Calculations on the reaction Hf* + 4 F* + 4 H2(g) → Hf vacancy + HfH4(g) + 4 HF(g) at a top Hf atom (originally bonded to 6 F) on amorphous-state HfOF2 (1.39 nm² slab cell) with ωB97M-V//r2SCAN+rVV10 (remark: r2SCAN+rVV10 missed its lab check on which materials etch; one site of one small amorphous model) yield an overall ΔE per removed atom of 12.07 eV.